{"compound": "CsY2TlSe4", "space_group": "No. 187", "method": "HSEsol", "calculated band gap [eV]": 2.25}